| Crystal | Symmetry | System | Theory | Remark | Surface energy γ [J m-2] | measured |
|---|---|---|---|---|---|---|
| CaLaPt₄In₂ | P6̄m2, hexagonal | (112̄0) face, 11.5-Å-thick slab | HSE | doubtful: it includes the strain energy of another functional's geometry | 1.05 | - |
| Mg4In3Ga | P4/mmm | (110) surface, 6.8 Å film | r²SCAN | - | 0.67 | - |
| AuBi₂Sb | R3̄m, rhombohedral | (101̄0) face, 11.2-Å-thick slab | HSE | doubtful: it includes the strain energy of another functional's geometry | 0.41 | - |
| V₅Cr | Cmmm, orthorhombic | (100) face, 10.4-Å-thick slab | r²SCAN | - | 2.81 | - |
| Al₅P₂As₂Sb | R3m, rhombohedral | (112̄0) face, 4.0-Å-thick slab | HSE12 | doubtful: it includes the strain energy of another functional's geometry | 0.63 | - |
| Mg₆Pt₂Ag | P3̄m1, trigonal | (101̄0) face, 8.0-Å-thick slab | HSE12 | doubtful: it includes the strain energy of another functional's geometry | 1.10 | - |
| Cd₃Zn₂S₂Te₃ | R3m, rhombohedral | (112̄0) face, 8.5-Å-thick slab | HSE | - | 0.15 | - |
| Y8Al | I4/mmm | (101) surface, 8.7 Å film | AM05 | doubtful: it includes the strain energy of another functional's geometry | 1.26 | - |
| Ni₄S | P4̄2₁c, tetragonal | (001) face, 5.0-Å-thick slab | GGA-PBEsol | - | 1.65 | - |
| BaCoF₆ | R3̄m, rhombohedral | (112̄0) face, 3.6-Å-thick slab | r2SCAN+rVV10 | - | 0.42 | - |
| Ga2O3 | Pbcn | (100) surface, 11.0 Å film | r²SCAN | - | 1.36 | - |
| MnNiCu₂ | I4/mmm, tetragonal | (100) face, 5.3-Å-thick slab | GGA-PBEsol | - | 2.18 | - |
| Pu | Fddd, orthorhombic | (001) face, 10.5-Å-thick slab | PBEsol+SOC | - | 2.49 | - |
| Ru₂Ir₂Co | R3m, rhombohedral | (112̄0) face, 5.3-Å-thick slab | MACE-MPA-0 (machine-learned potential) | - | 2.75 | - |
| CdHg2Te3 | Cc | (010) surface, 13.8 Å film | PBEsol+D3 | doubtful: it includes the strain energy of another functional's geometry | 0.37 | - |
| monoclinic Y₂O₃ | C2/m, monoclinic | (001) face, 5.6-Å-thick slab | GGA-PBEsol | - | 1.92 | Y2O3 (monoclinic, C2/m): mean surface energy = 2.78 J/m² (surface enthalpy) |
| NaLiTe | Pnma, orthorhombic | (100) face, 11.4-Å-thick slab | GGA-PBEsol | - | 0.59 | - |
| Sr2CdPAs | Cmc21 | (100) surface, 8.7 Å film | GGA-PBEsol | - | 0.95 | - |
| Zr4CoPd | P4/mcc | (101) surface, 6.2 Å film | r²SCAN | - | 1.80 | - |
| Zr₂TiNbN₄ | P4mm, tetragonal | (110) face, 11.1-Å-thick slab | MACE-MPA-0 (machine-learned potential) | - | 1.23 | - |
| Mg3CuAl3Ge2 | P-62m | (10-10) surface, 17.4 Å film | GGA-PBEsol | - | 0.88 | - |
| CaRhGa₃ | I4mm, tetragonal | (100) face, 12.6-Å-thick slab | HSE | doubtful: it includes the strain energy of another functional's geometry | 1.00 | - |
| YCuP | I41md | (110) surface, 6.9 Å film | HSE | doubtful: it includes the strain energy of another functional's geometry | 1.36 | - |
| YZn₃ | Pnma, orthorhombic | (001) face, 5.0-Å-thick slab | HSE | doubtful: it includes the strain energy of another functional's geometry | 1.26 | - |
| Zr₃GeO | Cmcm, orthorhombic | (100) face, 7.0-Å-thick slab | LDA | doubtful: it includes the strain energy of another functional's geometry | 2.11 | - |
| In3Se4 | C2/m | (110) surface, 11.4 Å film | HSE | doubtful: it includes the strain energy of another functional's geometry | 0.17 | - |
| Li3SbO4 | P2/c | (010) surface, 12.2 Å film | SevenNet-l3i5 (machine-learned potential) | - | 1.74 | - |
| ZrNi₂Cu | I4/mmm, tetragonal | (100) face, 3.8-Å-thick slab | HSE | doubtful: it includes the strain energy of another functional's geometry | 2.04 | - |
| RuPt₅Pd₄ | P4/mmm, tetragonal | (101) face, 10.8-Å-thick slab | N12 | doubtful: it includes the strain energy of another functional's geometry | 2.07 | - |
| Mg₂CdZnO₄ | I4̄2m, tetragonal | (100) face, 9.4-Å-thick slab | vdW-DF2 | doubtful: it includes the strain energy of another functional's geometry | 2.26 | - |
| MgCd₅Te₆ | Cm, monoclinic | (010) face, 20.6-Å-thick slab | vdW-DF2 | doubtful: it includes the strain energy of another functional's geometry | 0.27 | - |
| Ca₄ZnAl | P4/mmm, tetragonal | (110) face, 5.2-Å-thick slab | GGA-PBEsol | - | 0.64 | - |